Simulation summary

When otavite (CdCO3) in R-3c (+1.5% biaxial strain in the (10-10) plane, other dimensions held) is calculated with DFT (PBE), the electron band mass is 0.55 m_e.
We ran DFT (PBEsol) on HfZrMo2O8 in P2/m and found that its electron band mass is 0.84 m_e.
We ran DFT (r2SCAN) on SnSi5Ge6 in C2 ((010) biaxial strain, ε = +2%) (remark: doubtful) and found that its electron band mass is 0.27 m_e.
When SrCaPt3O8 in R3m is calculated with DFT (LDA), the electron band mass is 1.38 m_e.
We ran GLLB-SC on ordered Hg0.5Zn0.5S in P6_3mc (3 GPa) and found that its electron band mass is 0.12 m_e.
We ran LAK on ordered Sc0.5In0.5N in P3m1 and found that its electron band mass is 0.23 m_e.
When TiZrBa2O6 in P4/mmm is calculated with DFT (PBEsol) (remark: doubtful), the electron band mass is 0.67 m_e.
When GaSc2InN4 in I-4m2 (+3% shear deformation between [100] and [001]) is calculated with DFT (PBE), the electron band mass is 0.26 m_e.
We ran DFT (PBE) on ilmenite-type TiMgO3 ((0001) plane strained biaxially by +2%, remaining dimensions unchanged) (remark: doubtful) and found that its electron band mass is 3.42 m_e.
When ordered In0.5Al0.5N in P3m1 is calculated with DFT (PBEsol), the electron band mass is 0.13 m_e.
We ran DFT (LDA) on In2GeSiO7 in Cm and found that its electron band mass is 0.30 m_e.
When AlGa6P3As4 in R3m (uniaxial strain ε = -1.5% along [11-20]) is calculated with AM05, the electron band mass is 0.19 m_e.